{"compound": "La3CoAl3Si2", "system": "(10-10) film, ca. 12 Å thick, in the ordered crystal's own setting, outermost La sites occupied by Y", "method": "rMS-RPBEl", "DOS within ~0.2 eV of E_F [states/eV per atom]": 0.497}
{"compound": "WPt5Cu4", "space_group": "P4/mmm", "system": "(110) facet, film thickness 7.8 Å", "method": "r2SCAN+SOC", "DOS within ~0.2 eV of E_F [states/eV per atom]": 0.652}
{"compound": "Ca2Zn3In", "space_group": "Cm", "method": "HSEsol", "DOS within ~0.2 eV of E_F [states/eV per atom]": 0.380}
{"compound": "ScGe3", "space_group": "Cmcm", "method": "TASK", "DOS within ~0.2 eV of E_F [states/eV per atom]": 0.291}
{"compound": "BaAg2GaSn", "space_group": "P4/nmm", "method": "r2SCAN+SOC", "DOS within ~0.2 eV of E_F [states/eV per atom]": 0.484}
{"compound": "PdAu3Sn6", "space_group": "P3m1", "system": "(11-20) facet, film thickness 4.5 Å", "method": "r2SCAN", "DOS within ~0.2 eV of E_F [states/eV per atom]": 0.558}
{"compound": "TaNbVW", "space_group": "F-43m", "system": "(110) facet, film thickness 11.2 Å", "method": "PBEsol", "DOS within ~0.2 eV of E_F [states/eV per atom]": 1.192}
{"compound": "La9Ga4", "space_group": "I4/m", "system": "(101) facet, film thickness 9.3 Å", "method": "PBEsol", "DOS within ~0.2 eV of E_F [states/eV per atom]": 1.190}
{"compound": "BaSi2", "space_group": "P6/mmm", "system": "(10-11) facet, film thickness 8.7 Å", "method": "r2SCAN", "DOS within ~0.2 eV of E_F [states/eV per atom]": 0.373}
{"compound": "Fe5Pt", "space_group": "R-3m", "system": "(11-20) facet, film thickness 7.7 Å", "method": "HSE06", "remark": "not the ground state", "DOS within ~0.2 eV of E_F [states/eV per atom]": 0.206, "spin polarization near the Fermi level [%]": 0.30, "maximum site-projected spin moment [Bohr magnetons]": 3.349}
{"compound": "Sn3Te", "space_group": "P4/mmm", "method": "v2-sregTM", "DOS within ~0.2 eV of E_F [states/eV per atom]": 0.433}
{"compound": "W5Mo3", "space_group": "R32", "system": "(10-10) facet, film thickness 6.1 Å", "method": "HISS", "DOS within ~0.2 eV of E_F [states/eV per atom]": 0.667}
{"compound": "IrRhZn4Si2", "space_group": "P-6m2", "system": "(11-20) facet, film thickness 6.0 Å", "method": "HSE06", "remark": "doubtful", "DOS within ~0.2 eV of E_F [states/eV per atom]": 0.344}
{"compound": "CaCoSb2", "system": "(101) film, ca. 8 Å thick, in the ordered crystal's own setting, outermost Sb sites occupied by Bi", "method": "TASK", "DOS within ~0.2 eV of E_F [states/eV per atom]": 0.651, "spin polarization near the Fermi level [%]": -30.70, "maximum site-projected spin moment [Bohr magnetons]": 1.769}
{"compound": "MgHfSn2", "space_group": "R-3m", "system": "(11-20) facet, film thickness 8.3 Å", "method": "PBEsol", "DOS within ~0.2 eV of E_F [states/eV per atom]": 0.526}
{"compound": "Mn2GeO4", "space_group": "Pbam", "system": "(010) surface, 4.6 Å film", "method": "PBEsol", "remark": "not the ground state", "DOS within ~0.2 eV of E_F [states/eV per atom]": 0.382, "spin polarization near the Fermi level [%]": 40.44}
{"compound": "Mg3Ga", "space_group": "P-6m2", "method": "r2SCAN", "DOS within ~0.2 eV of E_F [states/eV per atom]": 0.347}
{"compound": "Hf2Ru", "space_group": "P4/mmm", "method": "r2SCAN", "DOS within ~0.2 eV of E_F [states/eV per atom]": 0.655}
{"compound": "BaIr4Ge6", "space_group": "I-42m", "system": "(001) surface, 13.4 Å film", "method": "HSE06", "DOS within ~0.2 eV of E_F [states/eV per atom]": 0.221}
{"compound": "Nb2WCN2", "space_group": "P-6m2", "system": "(11-20) facet, film thickness 8.8 Å", "method": "PBEsol", "DOS within ~0.2 eV of E_F [states/eV per atom]": 0.456}
{"compound": "HfIn2", "system": "(010) film, thickness: approx. 14 Å", "method": "PBEsol", "DOS within ~0.2 eV of E_F [states/eV per atom]": 0.422}
{"compound": "cubic DyH2", "method": "PBEsol", "DOS within ~0.2 eV of E_F [states/eV per atom]": 2.890, "Fermi velocity averaged over the Fermi surface [10⁵ m/s]": 0.696, "spin polarization near the Fermi level [%]": -91.85, "maximum site-projected spin moment [Bohr magnetons]": 4.642}
{"compound": "La2Pd4P3", "space_group": "I-4m2", "system": "(100) facet, film thickness 6.2 Å", "method": "PBEsol", "DOS within ~0.2 eV of E_F [states/eV per atom]": 0.467}
{"compound": "Sc4IrNi2", "space_group": "R-3m", "system": "(0001) facet, film thickness 21.5 Å", "method": "LDA", "DOS within ~0.2 eV of E_F [states/eV per atom]": 0.567}